Computed values

At the r²SCAN+rVV10 level, Si-doped tetragonal ZrO₂ (P42/nmc) with 6.25% of the cation sites substituted (clamped to the polar phase's (111) plane at +3% biaxial strain, in its own lowest orientation, one quasi-random Zr30Si2O64 cell) (remark: the tetragonal cell is distorted, and is tetragonal only on average) shows an average effective coordination number of Si of 4.0, an average bond length of Si of 1.665 angstrom, an average effective coordination number of Zr of 6.3, an average bond length of Zr of 2.141 angstrom, an average effective coordination number of O of 2.9 and an average bond length of O of 2.080 angstrom.